According to r²SCAN, an O atom (bonded to 1 In, 1 Ga and 2 Zn; 3.91 Å from the defect) at interstitial H (charge -1; as a hydroxyl; nearest metals Ga at 2.2 Å, Zn at 2.3 Å, Ga at 2.7 Å, Ga at 2.7 Å and In at 3.0 Å) in InGaZnO4 with an amorphous structure (remark: not checked against measurements; a learned potential made the glass; metals trap two of the electrons, and in HSE06 such forms are almost never as stable as charge +1; without the cell's charged background, about 0.2 eV higher per unit of positive charge; with the core hole its sign may differ) has an initial-state O 1s binding energy relative to the average for oxygen in the defect-free film of 0.51 eV and an initial-state contribution to the O 1s binding energy shift, referenced to the same atom with no defect present of -0.20 eV.